Simulation summary

Within r2SCAN, Ru₂YP₂ [I4/mmm] is found to have an elastic constant (C11) of 347 GPa, an elastic constant (C12) of 133 GPa, an elastic constant (C13) of 94.8 GPa, an elastic constant (C33) of 238 GPa, an elastic constant (C44) of 94.6 GPa and an elastic constant (C66) of 158 GPa. Within r2SCAN, AlBa₃Ge₃ [Imm2] is found to have an elastic constant (C44) of 22.2 GPa, an elastic constant (C55) of 13.3 GPa and an elastic constant (C66) of 36.5 GPa.